Simulation summary

With DFT (r2SCAN), we obtain for F6PbRb2Sn (space group P4/mmm) a hole effective mass mh* harmonically averaged over directions of 0.304 m0.

Calculations on Ga4Se3S (space group P3m1) (+2% biaxial strain in the (0001) plane, other dimensions held) with optB86b-vdW yield a hole effective mass mh* harmonically averaged over directions of 0.203 m0.

With rVV10, we obtain for MoSe2Te2W (space group P-6m2) (+1.5% [1-100] uniaxial strain) (remark: doubtful) a hole effective mass mh* harmonically averaged over directions of 0.862 m0.

With DFT (PBEsol), we obtain for CrNbO4 (space group Cmcm) (on the lattice of CrVO4) (remark: doubtful) a hole effective mass mh* harmonically averaged over directions of 2.323 m0.

Calculations on CuH12N2O6Sn (space group P-1) with MS2 yield a hole effective mass mh* harmonically averaged over directions of 2.671 m0 and a maximum spin magnetic moment on a single atom of 0.688 μB.

With DFT (r2SCAN), we obtain for Al2As2InSb (space group Imm2) a hole effective mass mh* harmonically averaged over directions of 0.178 m0.

With DFT (PBE), we obtain for HfO8Ti2Zr (space group Pmmm) (biaxially strained by -2% in the (001) plane) (remark: doubtful) a hole effective mass mh* harmonically averaged over directions of 2.630 m0.

With DFT (LDA), we obtain for S3Se5W4 (space group Cm) a hole effective mass mh* harmonically averaged over directions of 0.735 m0.

With DFT (PBE), we obtain for beta-N4Sn3 (space group P63/m) (remark: doubtful: the gap is so narrow that the bands may be inverted) a hole effective mass mh* harmonically averaged over directions of 3.125 m0.

Calculations on Ge4SSe3 (space group Pm) (+1% [001] uniaxial strain) with GLLB-SC (remark: doubtful) yield a hole effective mass mh* harmonically averaged over directions of 0.624 m0.

Calculations on CaO6PbTi2 (space group Pmm2) with DFT (PBEsol) (remark: doubtful) yield a hole effective mass mh* harmonically averaged over directions of 1.394 m0.

Calculations on GeO8Sn3 (space group Cmmm) with DFT (PBE) yield a hole effective mass mh* harmonically averaged over directions of 1.519 m0.